Computed values

When Pt2NCl in #115 is calculated with LAK (remark: without LO-TO splitting), the top zone-centre optical mode is 703 cm^-1.

We ran PBE on BaAl2HfO6 in #155 (at p = 4.5 GPa) (remark: doubtful) and found that its harmonic mean of the directional hole effective masses is 1.064 m₀.

When ordered AlTe0.5Se0.5 in #160 is calculated with rVV10, the average electron effective mass is 0.36 m₀.

When a sheet of NiO2 (-1.5% biaxial strain in its plane) is calculated with HSE06, the conduction band minimum below the vacuum level is 6.70 eV.